Computed values

Task: estimate the HSE06 on r²SCAN geometries result for a Zn atom (bonded to 4 O; 3.28 Å from the defect) at interstitial H (charge +1; as a hydroxyl; nearest metals Ga at 2.5 Å, In at 2.6 Å, In at 2.7 Å, In at 2.9 Å and Ga at 2.9 Å) in amorphous InGaZnO4 (remark: such values missed their lab check; a learned potential made the glass; includes a lasting rearrangement of the glass).
Answer: quadrupole coupling C_Q of ⁶⁷Zn -30.5 MHz